Relaxed structures from a DFT study of interstitial O at the As core of the 90° Shockley partial in GaAs (F-43m)

They can include metastable forms and reference structures, such as a clean host or a free molecule. Learned potentials proposed many of the starting structures, and made any amorphous part.

The host after the guest has left (288 As and 288 Ga atoms), relaxed in r2SCAN:
576
Lattice="19.6274 -19.6999 0.0151 21.968 19.6999 -0.0305 0 0 16.0337" pbc="T T T"
Ga 22.705 -15.984 0.038
As 15.674 -13.53 0.036
As 22.612 -13.53 0.022
Ga 17.991 -12.708 0.032
Ga 24.891 -12.667 0.008
As 10.976 -10.257 0.016
As 17.971 -10.247 0.02
As 24.873 -10.228 0.002
Ga 13.31 -9.424 0.005
Ga 20.29 -9.428 0.013
As 20.334 -6.971 0.009
Ga 8.603 -6.119 0.019
Ga 15.707 -6.147 0.007
Ga 22.654 -6.142 0
As 8.512 -3.654 0.028
As 15.832 -3.688 0.004
As 22.778 -3.689 0
Ga 31.824 -3.097 0.007
Ga 3.831 -2.864 0.033
Ga 18.197 -2.878 0.005
As 18.524 -0.433 0.003
Ga 35.962 0.473 0.006
As 7.609 2.9 -0.004
As 21.129 2.864 -0.012
As 14.34 2.997 -0.007
Ga 16.633 3.743 -0.01
Ga 37.746 3.709 0.039
As 16.706 6.174 -0.015
As 23.577 6.158 -0.015
Ga 32.925 6.946 -0.009
Ga 19.007 6.97 -0.014
Ga 25.905 6.983 -0.017
As 19.039 9.41 -0.017
As 25.947 9.447 -0.013
Ga 21.335 10.248 -0.016
Ga 28.273 10.267 -0.016
As 21.309 12.698 -0.015
As 28.252 12.735 -0.011
Ga 23.603 13.543 -0.005
As 23.503 16 0.003
Ga 18.885 16.788 0.009
As 20.417 -16.82 0.055
As 3.468 -0.411 0.114
As 38.233 -0.443 0.066
Ga 1.119 0.428 0.107
Ga 7.886 0.431 0.082
As 35.422 2.872 0.056
As 32.271 -0.693 0.214
Ga 13.884 0.615 0.253
Ga 11.616 0.622 1.337
As 34.467 -0.764 1.478
As 12.239 -3.574 1.87
Ga 35.11 -3.13 1.929
As 28.701 -0.432 1.945
As 10.951 2.94 1.907
As 19.154 -13.536 2.037
As 26.031 -13.494 1.999
Ga 14.46 -12.738 2.038
Ga 21.457 -12.709 2.025
As 14.466 -10.255 2.02
As 21.439 -10.253 2.017
As 28.296 -10.249 1.987
Ga 30.603 -9.496 1.991
Ga 9.813 -9.395 2.02
Ga 16.801 -9.431 2.025
Ga 23.741 -9.417 2.011
As 30.592 -7.075 1.992
As 16.847 -6.963 2.026
As 23.781 -6.967 2.006
As 9.831 -6.899 2.017
Ga 32.908 -6.395 1.993
Ga 19.187 -6.153 2.016
Ga 12.18 -6.065 1.954
Ga 26.088 -6.146 1.994
As 32.881 -3.999 1.992
As 5.035 -3.667 2.044
As 19.315 -3.694 2.022
As 26.192 -3.695 1.992
Ga 21.659 -2.86 2.007
Ga 28.506 -2.89 1.991
Ga 14.677 -2.827 1.988
As 21.943 -0.411 2.009
Ga 17.481 0.415 2.023
Ga 24.294 0.429 1.977
Ga 30.996 0.372 2.014
As 31.687 2.773 2.019
As 4.223 2.881 2.029
As 17.707 2.864 1.995
As 24.601 2.877 1.98
Ga 20.017 3.691 1.997
Ga 26.968 3.685 1.955
Ga 6.474 3.771 1.978
Ga 13.2 3.825 1.973
As 20.128 6.144 1.994
As 34.09 6.097 1.996
As 13.26 6.242 1.993
As 27.069 6.154 1.977
Ga 8.689 7.024 1.952
Ga 15.574 6.971 1.989
Ga 22.438 6.978 1.991
Ga 29.418 6.955 1.965
As 15.587 9.402 1.982
As 22.48 9.436 1.993
As 29.456 9.443 1.979
Ga 17.886 10.206 1.983
Ga 24.792 10.271 1.994
As 17.868 12.646 1.967
As 24.772 12.733 2.001
Ga 20.149 13.494 1.987
Ga 27.087 13.568 2.001
As 20.06 15.94 1.984
Ga 22.315 16.817 2.005
As 16.943 -16.816 2.097
Ga 19.251 -15.994 2.061
Ga 7.351 -2.8 2.075
As 15.174 -0.406 2.067
Ga 4.632 0.437 2.104
Ga 39.208 0.428 2.106
Ga 34.173 3.598 2.112
As 21.934 19.27 2.062
As 7.025 -0.344 2.22
As 34.016 0.398 3.573
As 11.75 -0.363 3.675
Ga 11.175 -2.765 3.926
Ga 9.847 3.819 3.941
As 9.836 6.245 3.948
Ga 22.705 -15.984 4.046
As 15.679 -13.51 4.04
As 22.604 -13.534 4.031
Ga 17.991 -12.697 4.037
Ga 24.895 -12.701 4.018
As 10.971 -10.254 4.025
As 24.869 -10.254 4.014
As 17.977 -10.242 4.027
Ga 13.297 -9.401 4.017
Ga 20.294 -9.426 4.021
Ga 27.166 -9.442 3.998
As 20.341 -6.972 4.017
As 27.18 -7.006 4.001
As 13.326 -6.906 3.995
Ga 29.481 -6.245 3.999
Ga 15.683 -6.122 4.029
Ga 22.657 -6.138 4.01
Ga 8.677 -6.015 4.03
As 29.516 -3.815 4.001
As 36.301 -3.828 3.953
As 15.778 -3.652 4.037
As 22.784 -3.686 4.009
As 8.701 -3.502 4.039
Ga 31.821 -3.153 3.995
Ga 3.797 -2.877 4.04
Ga 18.163 -2.863 4.022
Ga 25.106 -2.852 4.001
As 31.899 -0.741 3.968
As 25.373 -0.402 4
Ga 20.838 0.417 4.03
Ga 27.701 0.435 3.991
As 14.279 2.883 3.962
As 21.137 2.865 4.001
As 28.08 2.875 3.986
As 7.564 3 4.002
Ga 16.583 3.679 3.995
Ga 23.471 3.705 3.99
Ga 30.465 3.667 3.969
As 16.684 6.127 3.991
As 30.56 6.14 3.986
As 23.589 6.165 3.992
Ga 12.132 7.024 3.998
Ga 18.986 6.953 3.997
Ga 25.92 6.993 3.985
Ga 32.912 6.953 3.993
As 12.128 9.446 3.99
As 19.02 9.404 3.994
As 25.969 9.463 3.992
Ga 14.448 10.171 3.995
Ga 21.321 10.239 3.997
Ga 28.301 10.3 3.987
As 14.436 12.592 3.989
As 21.289 12.693 4.004
As 28.312 12.786 3.995
Ga 16.707 13.423 3.962
Ga 23.585 13.531 4.003
As 23.472 15.987 4.014
Ga 18.948 16.739 4.002
As 20.418 -16.828 4.063
As 38.122 -0.555 4.108
As 3.433 -0.422 4.06
As 18.487 -0.416 4.073
Ga 1.086 0.416 4.079
Ga 14.055 0.418 4.062
As 35.444 2.797 4.062
Ga 37.692 3.736 4.057
Ga 8.052 0.617 4.277
Ga 35.755 -0.782 4.85
Ga 10.318 0.617 5.362
As 10.935 2.938 5.922
Ga 34.078 3.611 5.922
As 19.139 -13.555 6.042
As 26.041 -13.483 6.032
Ga 14.441 -12.757 6.03
Ga 21.446 -12.719 6.038
As 14.459 -10.271 6.022
As 21.433 -10.26 6.027
As 28.322 -10.228 5.997
Ga 9.812 -9.396 6.029
Ga 16.793 -9.448 6.028
Ga 23.737 -9.418 6.016
Ga 30.627 -9.442 6.008
As 16.85 -6.981 6.02
As 23.782 -6.966 6.015
As 30.646 -7.007 6
As 9.83 -6.902 6.034
Ga 32.963 -6.264 6.003
Ga 19.187 -6.163 6.02
Ga 12.176 -6.064 6.017
Ga 26.091 -6.141 6.008
As 33.025 -3.827 5.98
As 5.016 -3.697 6.028
As 19.318 -3.704 6.015
As 26.201 -3.688 6.01
As 12.23 -3.57 6.013
Ga 21.66 -2.869 6.015
Ga 28.514 -2.874 6.005
Ga 35.267 -2.894 6.017
Ga 7.324 -2.825 6.027
As 21.96 -0.42 6.02
As 28.786 -0.42 6.005
Ga 24.287 0.437 6.011
Ga 31.121 0.386 5.957
As 31.64 2.814 5.957
As 4.228 2.894 6.032
As 17.688 2.858 6.008
As 24.592 2.884 6.004
Ga 13.227 3.732 5.974
Ga 20.01 3.681 6.004
Ga 26.945 3.712 5.997
Ga 6.491 3.779 6.032
As 20.124 6.138 6.001
As 34.065 6.103 6.01
As 13.252 6.174 5.988
As 27.06 6.173 5.999
Ga 15.562 6.942 5.995
Ga 8.705 7.034 5.968
Ga 22.438 6.97 5.999
Ga 29.403 6.985 5.992
As 15.59 9.373 5.991
As 22.478 9.428 6
As 29.449 9.462 6
Ga 17.876 10.221 5.994
Ga 24.791 10.256 5.999
As 17.849 12.669 5.991
As 24.765 12.717 6.002
Ga 20.139 13.502 6.016
Ga 27.079 13.543 5.997
As 20.036 15.942 6.041
Ga 22.3 16.818 6.023
As 16.936 -16.887 6.053
Ga 19.233 -16.016 6.066
Ga 14.641 -2.798 6.064
As 6.783 -0.405 6.114
Ga 4.486 0.442 6.069
Ga 17.324 0.417 6.078
As 21.947 19.27 6.063
As 14.923 -0.344 6.202
Ga 39.165 0.331 6.151
As 10.188 -0.394 7.685
As 32.326 -0.515 7.849
Ga 10.834 -2.793 7.929
Ga 9.862 3.792 7.939
As 15.603 -13.635 8.035
As 22.618 -13.527 8.037
Ga 17.938 -12.767 8.039
Ga 24.898 -12.657 8.024
As 10.969 -10.253 8.042
As 17.943 -10.291 8.034
As 24.886 -10.216 8.018
Ga 20.269 -9.453 8.029
Ga 13.303 -9.428 8.024
Ga 27.19 -9.404 7.999
As 20.324 -6.989 8.028
As 27.228 -6.958 8.003
As 13.354 -6.949 8.001
Ga 15.703 -6.15 8.026
Ga 22.646 -6.151 8.022
Ga 29.538 -6.168 8
Ga 8.603 -6.121 8.039
As 36.301 -3.784 8.032
As 8.515 -3.656 8.047
As 15.83 -3.691 8.022
As 22.775 -3.694 8.023
As 29.631 -3.717 7.989
Ga 31.949 -2.968 7.971
Ga 3.83 -2.87 8.046
Ga 18.194 -2.88 8.026
Ga 25.1 -2.854 8.016
As 18.524 -0.434 8.025
As 25.378 -0.402 8.02
Ga 20.858 0.416 8.021
Ga 27.711 0.434 8.016
As 35.232 2.749 7.979
As 7.615 2.902 8.016
As 21.132 2.864 8.013
As 28.094 2.876 8.002
As 14.341 2.999 8.011
Ga 37.682 3.564 8.019
Ga 16.636 3.743 8.009
Ga 23.466 3.701 8.016
Ga 30.487 3.664 7.976
As 30.559 6.138 8
As 9.832 6.223 7.967
As 16.708 6.174 8.006
As 23.58 6.159 8.01
Ga 12.13 7.001 7.988
Ga 19.005 6.982 8.001
Ga 25.91 6.98 8.013
Ga 32.905 6.953 8.011
As 12.131 9.432 7.989
As 19.033 9.427 7.999
As 25.948 9.443 8.011
Ga 14.448 10.17 7.988
Ga 21.334 10.249 8.008
Ga 28.274 10.261 8.014
As 14.444 12.593 7.979
As 21.304 12.698 8.014
As 28.254 12.73 8.011
Ga 16.702 13.469 7.999
Ga 23.6 13.538 8.009
As 23.5 15.992 8.015
Ga 18.903 16.866 8.032
As 20.433 -16.831 8.057
Ga 22.714 -15.981 8.05
As 37.884 -0.471 8.087
As 3.486 -0.414 8.11
Ga 1.137 0.413 8.073
Ga 7.894 0.434 8.104
Ga 34.608 0.39 8.347
Ga 13.886 0.617 8.267
Ga 11.614 0.623 9.363
As 12.239 -3.577 9.888
Ga 31.189 0.372 9.85
Ga 39.236 0.368 9.942
As 10.953 2.942 9.926
Ga 19.251 -16 10.045
As 19.148 -13.545 10.04
As 26.038 -13.485 10.014
Ga 14.451 -12.771 10.041
Ga 21.454 -12.71 10.033
As 14.46 -10.28 10.031
As 21.44 -10.254 10.03
As 28.309 -10.233 10.001
Ga 30.614 -9.471 10.008
Ga 9.811 -9.395 10.048
Ga 16.793 -9.448 10.038
Ga 23.745 -9.412 10.025
As 16.843 -6.976 10.041
As 23.795 -6.961 10.021
As 30.615 -7.044 10.006
As 9.829 -6.9 10.04
Ga 32.928 -6.35 9.992
Ga 19.182 -6.16 10.033
Ga 12.178 -6.066 9.972
Ga 26.107 -6.131 10.008
As 32.926 -3.941 9.973
As 19.313 -3.699 10.039
As 26.229 -3.679 10.006
Ga 21.656 -2.862 10.03
Ga 28.551 -2.865 9.991
Ga 14.675 -2.828 10.005
As 21.946 -0.412 10.042
As 28.848 -0.416 9.996
Ga 17.476 0.416 10.04
Ga 24.301 0.429 10.044
As 31.654 2.799 9.984
As 4.23 2.884 10.04
As 17.706 2.864 10.014
As 24.609 2.877 10.021
Ga 34.078 3.573 10.022
Ga 20.016 3.693 10.017
Ga 26.978 3.687 10.035
Ga 6.478 3.778 9.995
Ga 13.201 3.828 9.992
As 20.128 6.146 10.006
As 34.078 6.076 10.018
As 13.262 6.245 10.01
As 27.069 6.155 10.021
Ga 29.418 6.949 10.03
Ga 8.696 7.036 9.968
Ga 15.576 6.976 10.009
Ga 22.438 6.98 10.014
As 15.59 9.407 10.004
As 22.481 9.436 10.013
As 29.456 9.438 10.02
Ga 17.884 10.226 10.003
Ga 24.792 10.271 10.015
As 17.859 12.669 10
As 24.772 12.733 10.017
Ga 20.139 13.519 10.01
Ga 27.088 13.567 10.021
As 20.044 15.968 10.015
Ga 22.314 16.815 10.015
As 21.969 19.266 10.014
As 16.951 -16.866 10.053
As 5.036 -3.669 10.058
Ga 35.158 -3.083 10.069
Ga 7.352 -2.799 10.091
As 15.169 -0.407 10.084
Ga 4.641 0.439 10.107
As 7.029 -0.342 10.236
As 34.665 -0.696 10.536
As 32.411 -0.667 11.692
As 11.753 -0.365 11.694
Ga 11.175 -2.764 11.943
As 15.677 -13.539 12.047
As 22.61 -13.527 12.04
Ga 17.994 -12.715 12.046
Ga 24.901 -12.69 12.03
As 10.976 -10.268 12.045
As 17.974 -10.256 12.039
As 24.882 -10.24 12.026
Ga 13.301 -9.407 12.029
Ga 20.293 -9.432 12.034
Ga 27.181 -9.419 12.01
As 20.344 -6.976 12.03
As 27.212 -6.977 12.013
As 13.326 -6.912 12.009
Ga 29.516 -6.187 12.009
Ga 15.682 -6.124 12.042
Ga 22.662 -6.138 12.023
Ga 8.675 -6.01 12.049
As 22.797 -3.686 12.02
As 29.559 -3.745 12.016
Ga 31.87 -3.06 11.96
Ga 18.16 -2.864 12.038
Ga 25.124 -2.845 12.017
As 25.463 -0.406 12.02
As 38.316 -0.435 12.048
Ga 1.102 0.426 12.047
Ga 20.827 0.418 12.05
As 28.139 2.83 12.036
As 14.277 2.881 11.979
As 21.135 2.865 12.02
As 35.433 2.851 12.014
As 7.561 3.005 12.02
Ga 30.546 3.572 12.042
Ga 16.579 3.68 12.012
Ga 23.471 3.706 12.021
Ga 37.751 3.706 12.02
Ga 9.845 3.822 11.959
As 16.683 6.127 12.008
As 30.589 6.076 12.037
As 9.839 6.249 11.963
As 23.588 6.165 12.015
Ga 18.986 6.949 12.009
Ga 32.922 6.934 12.029
Ga 12.133 7.032 12.012
Ga 25.917 6.998 12.017
As 19.024 9.397 12.002
As 12.133 9.456 12.006
As 25.968 9.467 12.016
Ga 14.448 10.199 12.008
Ga 21.319 10.245 12.013
Ga 28.3 10.302 12.017
As 14.442 12.625 12.002
As 21.291 12.701 12.014
As 28.311 12.789 12.017
Ga 16.727 13.442 12.02
Ga 23.587 13.535 12.017
As 23.477 15.991 12.024
Ga 18.908 16.797 12.024
As 20.415 -16.82 12.059
Ga 22.706 -15.979 12.053
As 36.305 -3.821 12.064
As 15.776 -3.654 12.052
As 8.7 -3.497 12.058
Ga 3.799 -2.873 12.051
As 3.441 -0.418 12.058
As 18.478 -0.416 12.09
Ga 14.053 0.417 12.08
Ga 27.86 0.361 12.117
Ga 36.055 0.459 12.136
Ga 8.045 0.621 12.303
Ga 10.307 0.616 13.372
As 10.931 2.935 13.938
As 26.034 -13.485 14.047
Ga 21.462 -12.708 14.049
As 21.44 -10.252 14.041
As 14.481 -10.247 14.034
As 28.313 -10.234 14.012
Ga 9.813 -9.399 14.045
Ga 16.812 -9.431 14.042
Ga 23.742 -9.414 14.028
Ga 30.616 -9.449 14.021
As 16.858 -6.968 14.033
As 23.786 -6.965 14.028
As 30.624 -7.018 14.018
As 9.83 -6.904 14.049
Ga 32.932 -6.274 14.013
Ga 19.195 -6.155 14.032
Ga 12.176 -6.066 14.031
Ga 26.095 -6.141 14.018
As 32.923 -3.844 14.008
As 5.013 -3.688 14.045
As 19.325 -3.699 14.027
As 26.21 -3.697 14.017
As 12.229 -3.571 14.029
Ga 21.668 -2.865 14.022
Ga 35.15 -2.925 14.021
Ga 7.319 -2.816 14.043
Ga 28.495 -2.801 14.012
As 29.133 -0.464 14.022
As 21.971 -0.417 14.023
Ga 24.309 0.424 14.002
Ga 32.647 0.363 13.988
As 31.89 2.751 14.017
As 4.213 2.895 14.048
As 17.683 2.856 14.023
As 24.613 2.876 14.017
Ga 13.223 3.73 13.99
Ga 20.003 3.68 14.017
Ga 26.979 3.697 14.017
Ga 34.219 3.653 14.043
Ga 6.48 3.777 14.046
As 20.121 6.136 14.014
As 34.14 6.128 14.027
As 13.249 6.174 14.003
As 27.068 6.163 14.017
Ga 15.557 6.947 14.009
Ga 8.699 7.029 13.982
Ga 22.432 6.972 14.014
Ga 29.418 6.957 14.019
As 15.587 9.38 14.003
As 22.476 9.429 14.013
As 29.456 9.443 14.018
Ga 17.887 10.189 14.009
Ga 24.787 10.265 14.016
As 17.876 12.626 14.006
As 24.763 12.725 14.019
Ga 20.144 13.515 14.022
Ga 27.076 13.553 14.013
As 20.046 15.973 14.036
Ga 22.32 16.822 14.038
As 16.953 -16.822 14.083
Ga 19.259 -15.99 14.072
As 19.157 -13.533 14.058
Ga 14.495 -12.722 14.052
Ga 14.64 -2.799 14.079
As 6.76 -0.4 14.131
As 34.999 -0.444 14.062
Ga 4.461 0.44 14.092
Ga 17.316 0.416 14.094
Ga 39.337 0.431 14.087
As 22.038 19.285 14.069
As 14.92 -0.345 14.219
As 10.182 -0.392 15.694
Ga 10.831 -2.789 15.944
Ga 27.774 0.363 15.868
Ga 27.174 -9.426 16.017
As 27.197 -6.988 16.022
As 13.357 -6.946 16.015
Ga 29.499 -6.209 16.024
As 29.523 -3.776 16.008
As 36.287 -3.839 15.977
Ga 25.102 -2.852 16.013
As 25.404 -0.409 16
Ga 20.858 0.416 16.022
As 28.137 2.825 15.994
Ga 30.562 3.565 16.012
Ga 23.462 3.699 16.012
Ga 9.856 3.79 15.954
As 30.593 6.075 15.999
As 9.827 6.22 15.982
Ga 12.127 6.998 16.002
As 12.127 9.428 16.002
Ga 14.443 10.174 16.001
As 14.435 12.598 15.993
Ga 16.718 13.422 15.99
